We ran DFT-LDA on AgO3P in R3m, #160 and found that its electron effective mass is 0.43 m_e.